Within r2SCAN, orthorhombic BaOs2Si2 (Fddd, orthorhombic) is found to have a resistivity times mean free path along worst axis of 59.3 ×10⁻¹⁶ Ω m².
tetragonal Ge2PtSnSr (I4mm, tetragonal) was studied in r2SCAN, where its resistivity times mean free path along worst axis equals 20.9 ×10⁻¹⁶ Ω m².
Within r2SCAN, orthorhombic Au2BiIn (Pmmn, orthorhombic) is found to have a resistivity times mean free path along worst axis of 15.7 ×10⁻¹⁶ Ω m².
Within r2SCAN, tetragonal Mg3SrY2 (P4/mmm, tetragonal) is found to have a resistivity times mean free path along worst axis of 30.2 ×10⁻¹⁶ Ω m².
tetragonal Cu3Mg4Rh (P4/mmm, tetragonal) was studied in r2SCAN, where its resistivity times mean free path along worst axis equals 11.0 ×10⁻¹⁶ Ω m².
Within r2SCAN, hexagonal P2Sc3Se (P6_3/mmc, hexagonal) is found to have a resistivity times mean free path along worst axis of 431 ×10⁻¹⁶ Ω m².
tetragonal Co2MoTi3 (P4/mmm, tetragonal) was studied in r2SCAN, where its resistivity times mean free path along worst axis equals 64.9 ×10⁻¹⁶ Ω m².
Within r2SCAN, rhombohedral PtSc2Zn16 (R3m, rhombohedral) is found to have a resistivity times mean free path along worst axis of 23.0 ×10⁻¹⁶ Ω m².
Within r2SCAN, hexagonal Pb3SnZr5 (P6_3/mcm, hexagonal) is found to have a resistivity times mean free path along worst axis of 33.6 ×10⁻¹⁶ Ω m².
Within r2SCAN, Sc2MgPd4Al (R-3m) is found to have a resistivity times mean free path along worst axis of 9.95 ×10⁻¹⁶ Ω m².
orthorhombic CuGaZn2 (Cmcm, orthorhombic) was studied in r2SCAN, where its resistivity times mean free path along worst axis equals 16.7 ×10⁻¹⁶ Ω m².
orthorhombic GaLa2Ru2 (Cmce, orthorhombic) was studied in r2SCAN, where its resistivity times mean free path along worst axis equals 26.1 ×10⁻¹⁶ Ω m².